Computed values

Q: What does PET-OMat-S (machine-learned potential) give for C5Si4Sn (R3m, #160)?
A: The formation energy from the elements is 0.06 eV/atom.

Task: estimate the vdW-DF-cx result for In2O7Si2 (P2_1/c, #14) (remark: doubtful: it includes the strain energy of another functional's geometry).
Answer: formation energy from the elements -2.28 eV/atom

Q: What does RPA@r2SCAN give for GeO4Ti (C2/m, #12) (C2/m configuration, 25% heteroatomic pairs)?
A: The formation energy from the elements is -2.47 eV/atom.

Q: What does WC give for Re7Fe (Fm-3m) (remark: doubtful: it includes the strain energy of another functional's geometry)?
A: The formation energy from the elements is 0.08 eV/atom.

Task: estimate the r2SCAN result for Co2MoW (P4/mmm, #123).
Answer: formation energy from the elements 0.18 eV/atom

Task: estimate the WC result for BiCaF6 (P-3, #147) (remark: doubtful: it includes the strain energy of another functional's geometry).
Answer: formation energy from the elements -2.62 eV/atom

Q: What does HSE06 give for Au2CdGa (P6_3/mmc, #194) (remark: doubtful: it includes the strain energy of another functional's geometry)?
A: The formation energy from the elements is -0.22 eV/atom.

Task: estimate the PET-OMat-S (machine-learned potential) result for AgIn3Ni8 (P-6m2, #187).
Answer: formation energy from the elements 0.07 eV/atom

Q: What does SevenNet-0 (machine-learned potential) give for Pb3Pt4Y2Zn (P-4m2, #115)?
A: The formation energy from the elements is -0.49 eV/atom.

Q: What does HSE06 give for AlMn2V3 (P4/mmm, #123)?
A: The formation energy from the elements is 0.27 eV/atom.

Q: What does r2SCAN+D3(BJ)-ATM give for CaAuBi (P63/mmc)?
A: The formation energy from the elements is -0.73 eV/atom.

Q: What does BEEF-vdW give for CuNi6Ti5 (Immm, #71) (remark: doubtful: it includes the strain energy of another functional's geometry)?
A: The formation energy from the elements is -0.32 eV/atom.

Q: What does r2SCAN give for IrRh3Zr2 (R-3m, #166)?
A: The formation energy from the elements is -0.69 eV/atom.

Q: What does SevenNet-l3i5 (machine-learned potential) give for AgMo4 (I4/m, #87)?
A: The formation energy from the elements is 0.35 eV/atom.

Q: What does rMS-RPBEl give for Mg5OPb2Sr (Cm, #8)?
A: The formation energy from the elements is -0.57 eV/atom.

Q: What does LDA give for PbCdSnSe3 (P3m1) (remark: doubtful: it includes the strain energy of another functional's geometry)?
A: The formation energy from the elements is -0.46 eV/atom.